Calculated properties

compound; space group; case; functional; remark; result
alpha-Al2O3; No. 167; Ni interstitial, N↑ − N↓ equivalent to 0 μB at q = 0 and 1 μB at q = -1; HISS; "one charge is never the lowest (negative U); such values missed their lab check"; "relaxation energy in charge state 0, from the equilibrium geometry of charge state -1 2.00 eV; Huang–Rhys factor S for relaxation in charge state 0 from the geometry of charge state -1 55; effective harmonic phonon energy of the q = 0 potential energy curve in the 0/-1 configuration coordinate diagram 32 meV; effective harmonic phonon energy of the q = -1 potential energy curve in the 0/-1 configuration coordinate diagram 34 meV; photoluminescence linewidth at 0 K for recombination of a valence-band hole with the defect in charge state -1 0.69 eV"
diamond cubic Si; No. 227; Fe–C complex (Fe_i–C_Si), spin state with total moment 3 μB for defect charge +1 and 2 μB for defect charge 0, metastable form of the defect at charge +1; DD-r2SCAN; "the pair isn't bound at some charges; such values missed their lab check"; "relaxation energy in charge state +1, from the equilibrium geometry of charge state 0 0.11 eV; Huang–Rhys factor S for relaxation in charge state +1 from the geometry of charge state 0 4.2; effective harmonic phonon energy of the q = +1 potential energy curve in the +1/0 configuration coordinate diagram 25 meV; relaxation energy in charge state 0, from the equilibrium geometry of charge state +1 0.10 eV; Huang–Rhys factor S for relaxation in charge state 0 from the geometry of charge state +1 4.0; effective harmonic phonon energy of the q = 0 potential energy curve in the +1/0 configuration coordinate diagram 26 meV"
wurtzite GaN; P63mc; F on N's site next to S on N's site, net spin 0 μB at charge +3 and 1 μB at charge +2, in a metastable form at charge +3; DD-r2SCAN; "one charge is never the lowest (negative U); the pair isn't bound at some charges; such values missed their lab check"; relaxation energy in charge state +3, from the equilibrium geometry of charge state +2 1.53 eV
α-quartz SiO2; No. 154; Sn–P complex (Sn_Si–P_Si), spin state with total moment 1 μB for defect charge 0 and 0 μB for defect charge -1, metastable form of the defect at charge 0; hybrid DFT (HSE06); such values missed their lab check; "relaxation energy in charge state 0, from the equilibrium geometry of charge state -1 1.64 eV; relaxation energy in charge state -1, from the equilibrium geometry of charge state 0 1.80 eV"